{"formula": "InCuAg", "sg": "I4mm", "xc": "DFT (PBEsol)", "wavenumber of the lowest-lying optical phonon at the Brillouin zone centre (negative if imaginary) [cm-1]": 112.8}
{"formula": "CuRh3Ca2", "sg": "R-3m", "xc": "PET-OMat-S (machine-learned potential)", "wavenumber of the lowest-lying optical phonon at the Brillouin zone centre (negative if imaginary) [cm-1]": 95.89}
{"formula": "ordered Hg0.5Cd0.5S0.5Te0.5", "sg": "P3m1", "xc": "PET-OMAD-S (machine-learned potential)", "wavenumber of the lowest-lying optical phonon at the Brillouin zone centre (negative if imaginary) [cm-1]": 17.09}
{"formula": "TiMnRhGe", "sg": "F-43m", "case": "-1.6% biaxial strain in the (001) plane", "xc": "DFT-LDA", "wavenumber of the lowest-lying optical phonon at the Brillouin zone centre (negative if imaginary) [cm-1]": 222.2}
{"formula": "W3Ti2", "sg": "R-3m", "case": "+3% biaxial (0001) strain at constant perpendicular cell length", "xc": "DFT (r2SCAN)", "wavenumber of the lowest-lying optical phonon at the Brillouin zone centre (negative if imaginary) [cm-1]": 134.5}
{"formula": "Cd2Au2YMg", "sg": "P-3m1", "case": "biaxial ε_∥ = +1%, (0001) plane", "xc": "DFT (r2SCAN)", "wavenumber of the lowest-lying optical phonon at the Brillouin zone centre (negative if imaginary) [cm-1]": 47.97}
{"formula": "Pb3MgGeTe5", "sg": "R3m", "xc": "DFT (PBEsol)", "wavenumber of the lowest-lying optical phonon at the Brillouin zone centre (negative if imaginary) [cm-1]": 34.25}
{"formula": "ordered Sn0.5Ge0.5", "sg": "Pmna", "case": "+2% strain applied along the [010] axis", "xc": "DFT (PBEsol)", "wavenumber of the lowest-lying optical phonon at the Brillouin zone centre (negative if imaginary) [cm-1]": 33.22}